{"compound": "MoI₃", "space_group": "Pmmn, no. 59", "system": "Br on the I site (BrI) (site 2 of 4), 1 in every 24 substituted", "method": "r²SCAN+rVV10", "net magnetic moment of the simulation cell (spin only) [μB]": 0.000, "largest single-site spin moment (m_max) [μB]": 2.205}
{"compound": "YPd7", "space_group": "Fm-3m", "system": "La substituting for Y, 1 in 4", "method": "HSE06", "average DOS within approximately ±0.4 eV of the Fermi level [states/eV per atom]": 0.724}